Calculated properties

At the r²SCAN level, intermetallic TaRhPt₃ (space group C2/c) shows an interband ε2 (0.5 eV) of 122, an interband ε2 (0.75 eV) of 71, an interband ε2 (1 eV) of 47, an interband ε2 (1.25 eV) of 37, an interband ε2 (1.5 eV) of 32 and an interband ε2 (2 eV) of 26.
At the r2SCAN+rVV10 level, the titanium tantalum sulfide TiTaS₄ (space group C2/m) shows an interband ε2 (3 eV) of 3.7 and an interband ε2 (5 eV) of 9.0.
At the r²SCAN level, intermetallic Ca₂Pt₂InSn₃ (space group Cm) shows an interband ε2 (3 eV) of 12 and an interband ε2 (5 eV) of 6.4.
According to r²SCAN, YCu₆O₈Cl (space group Fm-3m) has an interband ε2 (3 eV) of 4.9 and an interband ε2 (5 eV) of 1.9.
According to r²SCAN, intermetallic Y₃Cu₄Al₂ (space group C2/m) has an interband ε2 (0.5 eV) of 66, an interband ε2 (0.75 eV) of 57, an interband ε2 (1 eV) of 44, an interband ε2 (1.25 eV) of 33, an interband ε2 (1.5 eV) of 23 and an interband ε2 (2 eV) of 11.
At the r²SCAN level, intermetallic RuZn₂Al (space group Immm) shows an interband ε2 (0.5 eV) of 1.4, an interband ε2 (0.75 eV) of 2.6, an interband ε2 (1 eV) of 5.5, an interband ε2 (1.25 eV) of 12, an interband ε2 (1.5 eV) of 17 and an interband ε2 (2 eV) of 17.
At the r²SCAN level, Hf2AuZn16 (space group R3m) shows an interband ε2 (0.5 eV) of 73, an interband ε2 (0.75 eV) of 53, an interband ε2 (1 eV) of 38, an interband ε2 (1.25 eV) of 29, an interband ε2 (1.5 eV) of 25 and an interband ε2 (2 eV) of 27.
According to r²SCAN, intermetallic MoMn₄Zn (space group F-43m) has an interband ε2 (0.5 eV) of 83, an interband ε2 (0.75 eV) of 46, an interband ε2 (1 eV) of 45, an interband ε2 (1.25 eV) of 58, an interband ε2 (1.5 eV) of 46 and an interband ε2 (2 eV) of 37.
At the r²SCAN level, intermetallic Zr₃NbRu₂ (space group P4/mmm) shows an interband ε2 (0.5 eV) of 69, an interband ε2 (0.75 eV) of 42, an interband ε2 (1 eV) of 38, an interband ε2 (1.25 eV) of 37, an interband ε2 (1.5 eV) of 27 and an interband ε2 (2 eV) of 25.
According to r²SCAN, intermetallic BaMg₃Ni (space group Pm-3m) has an interband ε2 (3 eV) of 13 and an interband ε2 (5 eV) of 3.4.
At the r²SCAN level, intermetallic SrPd₅In₇ (space group Imm2) shows an interband ε2 (0.5 eV) of 101, an interband ε2 (0.75 eV) of 74, an interband ε2 (1 eV) of 48, an interband ε2 (1.25 eV) of 30, an interband ε2 (1.5 eV) of 24 and an interband ε2 (2 eV) of 15.
According to r²SCAN, Sc4P2SeS (space group I-4m2) has an interband ε2 (0.5 eV) of 12, an interband ε2 (0.75 eV) of 14, an interband ε2 (1 eV) of 5.1, an interband ε2 (1.25 eV) of 2.7, an interband ε2 (1.5 eV) of 1.9 and an interband ε2 (2 eV) of 4.0.
At the r²SCAN level, intermetallic Nb₂RhIr (space group P4/mmm) shows an interband ε2 (3 eV) of 23 and an interband ε2 (5 eV) of 14.
At the r²SCAN level, MgZn (space group Cmmm) shows an interband ε2 (3 eV) of 6.8 and an interband ε2 (5 eV) of 1.4.
At the r²SCAN level, intermetallic Ag₂In₆Sn (space group C2/m) shows an interband ε2 (0.5 eV) of 138, an interband ε2 (0.75 eV) of 96, an interband ε2 (1 eV) of 75, an interband ε2 (1.25 eV) of 46, an interband ε2 (1.5 eV) of 31 and an interband ε2 (2 eV) of 18.
According to r²SCAN, YNiSb (space group P63/mmc) has an interband ε2 (0.5 eV) of 36, an interband ε2 (0.75 eV) of 28, an interband ε2 (1 eV) of 18, an interband ε2 (1.25 eV) of 15, an interband ε2 (1.5 eV) of 20 and an interband ε2 (2 eV) of 13.